Simulation summary

gas-phase ion-pair formation e⁻ + NbF5(SMe2) → NbF4(SMe2)⁺ + F⁻ + e⁻
functional: B2GP-PLYP-D3(BJ)//ωB97X-D3(BJ)
remark: not checked against measurements
0 K thermochemical limit for the reaction: 9.05 eV

the gas-phase dissociative ionization e⁻ + Cr(CO)4(OH2) → Cr(CO)4 + H2O⁺ + 2 e⁻
functional: r2SCAN-D4//ωB97X-D3(BJ)
remark: not checked against measurements
0 K thermochemical limit for the reaction: 13.45 eV

gas-phase dissociative ionization e⁻ + SbCl2(NEtMe) → SbCl2 + NEtMe⁺ (rearranged) + 2 e⁻
functional: B2GP-PLYP-D3(BJ)//ωB97X-D3(BJ)
remark: not checked against measurements
0 K thermochemical limit for the reaction: 7.60 eV

the gas-phase ion-pair formation e⁻ + BCl3(thf) → BCl2(thf)⁺ + Cl⁻ + e⁻, thf: tetrahydrofuran
functional: CCSD(T)//ωB97X-D3(BJ)
remark: not checked against measurements
0 K thermochemical limit for the reaction: 6.32 eV

gas-phase dissociative electron attachment e⁻ + NbO(OH)(OiPr)2 → Nb(OH)(OiPr)2 + O⁻
functional: ωB97M-V//ωB97X-D3(BJ)
remark: not checked against measurements; a ground state's spin is unsure
0 K thermochemical limit for the reaction: 6.11 eV

gas-phase dissociative electron attachment e⁻ + Sn(iPr)(NMe2) → Sn(NMe2) + iPr⁻
functional: CCSD(T)//ωB97X-D3(BJ)
remark: not checked against measurements
0 K thermochemical limit for the reaction: 2.37 eV

gas-phase ion-pair formation e⁻ + SiCl(NMe2)2 → SiCl(NMe2)⁻ + NMe2⁺ (rearranged) + e⁻
functional: r2SCAN-D4//ωB97X-D3(BJ)
remark: not checked against measurements
0 K thermochemical limit for the reaction: 7.59 eV

gas-phase ion-pair formation e⁻ + FeCpMe(CO)2 → FeCpMe(CO)⁻ + CO⁺ + e⁻
functional: ωB97M-V//ωB97X-D3(BJ)
remark: not checked against measurements; the double hybrid and the other functionals disagree
0 K thermochemical limit for the reaction: 14.36 eV

gas-phase dissociative electron attachment e⁻ + PdCl2(tmeda) → PdCl(tmeda) + Cl⁻, tmeda: tetramethylethylenediamine
functional: B2GP-PLYP-D3(BJ)//ωB97X-D3(BJ)
remark: not checked against measurements
0 K thermochemical limit for the reaction: -0.13 eV

the gas-phase dissociative ionization e⁻ + Sc(iPr)Cl2 → ScCl2 + iPr⁺ + 2 e⁻
functional: B2GP-PLYP-D3(BJ)//ωB97X-D3(BJ)
remark: not checked against measurements
0 K thermochemical limit for the reaction: 10.17 eV

gas-phase dissociative ionization e⁻ + Pt(OH)(acac) → Pt(acac)⁺ + OH + 2 e⁻, acac: acetylacetonato
functional: r2SCAN-D4//ωB97X-D3(BJ)
remark: not checked against measurements
0 K thermochemical limit for the reaction: 10.60 eV

gas-phase ion-pair formation e⁻ + As(iPr)3 → As(iPr)2⁻ + iPr⁺ + e⁻
functional: r2SCAN-D4//ωB97X-D3(BJ)
remark: not checked against measurements
0 K thermochemical limit for the reaction: 8.68 eV